{"compound": "CoAgSnGe₂", "space_group": "Pmmn, orthorhombic", "method": "r²SCAN", "volume [Å³ per atom]": 18}
{"compound": "BPTeSe3", "space_group": "P-1", "method": "r²SCAN+rVV10", "volume [Å³ per atom]": 26}